Calculated properties

RPBE//rev-vdW-DF2 run on atomic N adsorbed on Ru(0001) precovered with 1.9 (Cp) per nm², 1.59 nm² cell (remark: the same calculation in rev-vdW-DF2 missed its lab check on clean surfaces) finished: formation energy w.r.t. NH₃(g) + H₂(g) = 0.12 eV
r²SCAN+rVV10 run on SiO₂(101) (α-cristobalite, 4.9 single silanols/nm²), band of the rock of CH3 bonded to N (the higher in wavenumber of 2 such; 3 modes per cell) at the reacting site after the step Hf-O-H* + Zr(NMe2)4 → Hf-O-Zr(NMe2)3* + HNMe2 (earlier: HfCl4 binds at O-H and loses Cl as HCl, then H2O replaces the grafted group's Cl with OH, releasing HCl (three times)), 1.6 nm² surface cell (remark: such values missed their lab check in r2SCAN+rVV10; the product may have lower forms) finished: harmonic band position averaged over modes with intensities as weights = 1275 cm-1
PBEsol on rescaled r²SCAN geometries run on ditantalum silicide (I4/mcm), substrate-free layer, 0.29 nm thick, parallel to the (110) plane, atomic layers: 3, termination: Ta on Si (both surfaces), as-cut outer layer spacing: 0.75 Å (remark: the relaxation wasn't fully converged; functionals differ widely on its moments) finished: largest local magnetic moment on any atom = 0.00 μ_B
HSE06 run on hafnium zirconate (Pc), tungsten–lanthanum complex (W(Hf)–La(Zr)), polar orthorhombic phase, Hf and Zr in alternate (001) planes, charge -3, spin 1, about C1 symmetry, nucleus: W with 6 O at 2.07 to 2.29 Å and 1 Zr at 2.85 Å, part of the defect and with the most spin (remark: transition-metal guests' couplings missed their lab check; much of the isotropic part may be the PAW potential's error; the PAW potential made test molecules' isotropic parts too large; the orbital term is left out, and may be large; the isotropic part lacks core polarization; in a test radical the isotropic part was over 25% off the all-electron value) finished: ¹⁸³W Fermi contact coupling a_iso = -147 MHz